First-principles data

With DFT-PBE, we obtain for a neutral Al interstitial in Al3PAs2 (space group Imm2) (30-atom cell) a maximum host-atom displacement of 0.242 Å.

With PET-MAD-S 1.6 (machine-learned potential), we obtain for the (110) surface of yttrium palladium germanide YPdGe (space group F4̄3m, No. 216) (9.1-Å-thick slab) a surface energy per unit area of 1.2 J/m^2.